YIr2Si2 [P4/nmm], r2SCAN structure
functional: r²SCAN + SOC + Boltzmann transport with a constant relaxation time
remark: the same calculation in r2SCAN missed its lab check on Hall coefficients for a constant mean free path; so anisotropic that a polycrystal's value can lie far from the mean
weak-field ordinary Hall coefficient at 295 K with the magnetic field along the a axis: 1.30 ×10⁻¹⁰ m³/C
low-field ordinary Hall coefficient R_H at 295 K for B ∥ c: -1.44 ×10⁻¹⁰ m³/C
direction-averaged ordinary low-field Hall coefficient R_H at 295 K (negative for electrons): 0.385 ×10⁻¹⁰ m³/C

Hf-Re compound HfRe2 [P63/mmc], r2SCAN-optimized geometry
functional: r²SCAN + Boltzmann transport with a constant relaxation time
remark: this method missed its lab check on Hall coefficients for a constant mean free path
weak-field ordinary Hall coefficient at 295 K with the magnetic field along the a axis: -1.36 ×10⁻¹⁰ m³/C
low-field ordinary Hall coefficient R_H at 295 K for B ∥ c: 4.83 ×10⁻¹⁰ m³/C
direction-averaged ordinary low-field Hall coefficient R_H at 295 K (negative for electrons): 0.706 ×10⁻¹⁰ m³/C

Lu-Cu compound LuCu2 [Imma], relaxed using the r2SCAN functional, a the shortest axis and c the longest
functional: HSE06 + Boltzmann transport with a constant relaxation time
remark: the same calculation in r2SCAN missed its lab check on Hall coefficients for a constant mean free path
weak-field ordinary Hall coefficient at 295 K with the magnetic field along the a axis: -0.414 ×10⁻¹⁰ m³/C
ordinary low-field Hall coefficient R_H for B ∥ b at 295 K (negative for electrons): 0.239 ×10⁻¹⁰ m³/C
low-field ordinary Hall coefficient R_H at 295 K for B ∥ c: 1.62 ×10⁻¹⁰ m³/C
direction-averaged ordinary low-field Hall coefficient R_H at 295 K (negative for electrons): 0.483 ×10⁻¹⁰ m³/C

B2 MgPd, r2SCAN-optimized geometry
functional: r²SCAN + SOC + Boltzmann transport with a constant relaxation time
remark: the same calculation in r2SCAN missed its lab check on Hall coefficients for a constant mean free path; the lattice has imaginary phonons at 295 K in one or more functionals
initial slope dρ_H/dB of the ordinary Hall resistivity at 295 K (negative if electron-like): -0.309 ×10⁻¹⁰ m³/C

antiperovskite Y3SnC, r2SCAN-optimized geometry
functional: r²SCAN + Boltzmann transport with a constant relaxation time
remark: this method missed its lab check on Hall coefficients for a constant mean free path
initial slope dρ_H/dB of the ordinary Hall resistivity at 295 K (negative if electron-like): -6.47 ×10⁻¹⁰ m³/C

Y-Au-Sn compound YAuSn [P63mc], r2SCAN-optimized geometry
functional: r²SCAN + Boltzmann transport with a constant relaxation time
remark: this method missed its lab check on Hall coefficients for a constant mean free path; the mean Hall coefficient's sign depends on the scattering that is assumed
weak-field ordinary Hall coefficient at 295 K with the magnetic field along the a axis: 129 ×10⁻¹⁰ m³/C
low-field ordinary Hall coefficient R_H at 295 K for B ∥ c: 203 ×10⁻¹⁰ m³/C
direction-averaged ordinary low-field Hall coefficient R_H at 295 K (negative for electrons): 154 ×10⁻¹⁰ m³/C

K-Au compound K2Au3 [Immm], relaxed using the r2SCAN functional, a the shortest axis and c the longest
functional: r²SCAN + SOC + Boltzmann transport with a constant mean free path
remark: the same calculation in r2SCAN missed its lab check; a component's sign depends on the scattering that is assumed; so anisotropic that a polycrystal's value can lie far from the mean
weak-field ordinary Hall coefficient at 295 K with the magnetic field along the a axis: -5.30 ×10⁻¹⁰ m³/C
ordinary low-field Hall coefficient R_H for B ∥ b at 295 K (negative for electrons): -5.33 ×10⁻¹⁰ m³/C
low-field ordinary Hall coefficient R_H at 295 K for B ∥ c: 0.467 ×10⁻¹⁰ m³/C
direction-averaged ordinary low-field Hall coefficient R_H at 295 K (negative for electrons): -3.39 ×10⁻¹⁰ m³/C

Zr5Sn3N (zirconium tin nitride) [P63/mcm], r2SCAN-optimized geometry
functional: LAK + Boltzmann transport with a constant relaxation time
remark: the same calculation in r2SCAN missed its lab check on Hall coefficients for a constant mean free path
weak-field ordinary Hall coefficient at 295 K with the magnetic field along the a axis: 0.571 ×10⁻¹⁰ m³/C
low-field ordinary Hall coefficient R_H at 295 K for B ∥ c: 10.5 ×10⁻¹⁰ m³/C
direction-averaged ordinary low-field Hall coefficient R_H at 295 K (negative for electrons): 3.89 ×10⁻¹⁰ m³/C